First-principles data

gas-phase DEA channel GaH$_3$(thf) + e⁻ → GaH$_2$(thf)⁻ (weakly bound fragment complex) + H, thf: tetrahydrofuran by ωB97M-V//ωB97X-D3(BJ) (remark: not checked against measurements) → thermochemical threshold energy at 0 K 2.61 eV